DFT results

According to PBEsol on r2SCAN+rVV10 geometries, an MFM capacitor at V = 0 (film: Pca21 Hf$_{0.5}$Zr$_{0.5}$O$_{2}$ (001), both electrodes: TiN (111) with Ti termination) (8 cation planes thick, ordered alloy, rock-salt TiN strained to fit the film, abrupt single-domain model, polarization counted from cubic fluorite, with W in place of all the outermost cations and 1 O added for each outermost cation at its top interface) (remark: not checked against measurements; sensitive to spin; such voltages were far off in lab checks, mostly with the wrong sign) has a built-in voltage (top electron barrier minus bottom, at zero displacement field) of 1.50 V.